1. B4 Co1 Ir10 Mg4 Ni1 in P4/m, #83, (001) biaxial strain, ε = -2.4%: r²SCAN net moment 0.21 μB/atom
2. Hg3 I1 O4 P1 in P2₁3, #198: SevenNet-0+D3(BJ) (machine-learned potential) energy of formation -1.16 eV/atom
3. ScIn3O6 in R3: WC (remark: doubtful) hole mass (harmonic mean over directions) 1.950 m_e
4. B3 magnesia: GW (G₀W₀@PBE) calculated band gap 5.96 eV; vs expt.: MgO (phase not stated): band gap = 7.8 eV (bulk value, approximate)
5. Ge1 O8 Si1 Zr2 in Pmm2, #25: PBE+D3(BJ) volume 10.6 Å³/atom
6. NaCl-type niobium monocarbide, lattice parameters set to NbN values: PBE bulk modulus 359 GPa; vs expt.: unstrained NbC (NaCl type, Fm-3m): bulk modulus = 311 GPa
7. Co-Cu compound CoCu in Pm3̄m, #221: rev-vdW-DF2 (remark: doubtful: it includes the strain energy of another functional's geometry) energy of formation 0.27 eV/atom
8. zirconium titanium nitride ZrTi₄N₅ in R3̄m, #166, (0001) biaxial strain, ε = +1.6%: LDA lattice constant a 3.051 Å, lattice constant c 36.37 Å, density 5.994 g/cm³, mean distance to the nearest neighbour 2.126 Å, shortest distance from Ti to its first shell of neighbours 2.114 Å, longest distance from Ti to its first shell of neighbours 2.120 Å
9. ScY2AlO6 in P-6m2, on the lattice of ScIn2AlO6: PBEsol calculated band gap 2.91 eV
10. As2 Ga7 N2 P3 in Imm2, #44: PET-OMat-S (machine-learned potential) elastic Debye temperature 409.9 K
11. tantalum vanadium nitride Ta₃V₃N₄ in P4mm, #99: LAK density of states within about 0.2 eV of the Fermi level 0.391 states/eV per atom
12. lanthanum scandate in I4/mcm, #140: BLYP hole mass (harmonic mean over directions) 0.819 m_e
13. scandium gallium nitride Sc₄GaN₅ in R3̄m, #166: r²SCAN calculated band gap 0.77 eV
14. WMoSi4 in C2/m: PBEsol lattice constant a 8.458 Å, lattice constant b 3.200 Å, lattice constant c 6.400 Å, density 8.121 g/cm³, mean distance to the nearest neighbour 2.595 Å, β of the conventional cell 112.2 °
15. Se1 Sn2 Te3 in R3̄m, #166: r²SCAN density 5.979 g/cm³, mean distance to the nearest neighbour 2.874 Å, lattice constant a 8.077 Å, lattice constant c 20.62 Å, mean distance from the Te site to its 3 nearest neighbours 2.955 Å
16. tin germanide SnGe in P6₃/mmc, #194: GFN1-xTB (tight binding) (remark: doubtful: it relaxed to a cell whose proportions differ from the given one's by over 8%) energy relative to the F222 structure -67.41 meV/atom
17. magnesium tin oxide MgSn₂O₃ in P4mm, #99: r²SCAN (remark: doubtful: it includes the strain energy of another functional's geometry) energy of formation -1.75 eV/atom
18. cubic perovskite SrCoO3 in Pm-3m, -2.4% biaxial strain in the (001) plane: PET-OMat-S (machine-learned potential) energy relative to the unstrained cell 6.320 meV/atom, mean in-plane stress, positive in tension -4.156 GPa
19. C1 Si2 in P3m1, #156: PBE volume 12.9 Å³/atom
20. C40 chromium disilicide in P6₂22, #180, under an applied pressure of 4.5 GPa: r²SCAN lattice constant a 4.337 Å, lattice constant c 6.279 Å, density 5.269 g/cm³, mean distance to the nearest neighbour 2.438 Å, shortest distance from Si to its first shell of neighbours 2.437 Å, longest distance from Si to its first shell of neighbours 2.508 Å; vs expt.: CrSi2 (C40, P6222) at ambient pressure: a = 4.42, c = 6.35 Å, density = 4.91 g/cm³
21. hafnium zirconium titanium oxide HfZr₂TiO₈ in P2/m, #10, (001) biaxial strain, ε = +2%: PBE0 calculated band gap 4.64 eV
22. AlBNP in P-6m2, +4.5% shear strain between [1-100] and [11-20]: HSE06@PBE calculated smallest direct gap 1.684 eV
23. ruthenium iron sulfide RuFeS₄ in P2/m, #10: WC volume 14.3 Å³/atom
24. cubic BTO in Pm3̄m, #221, uniaxially strained by +0.5% along [110]: PBEsol (remark: doubtful) hole mass (harmonic mean over directions) 1.100 m_e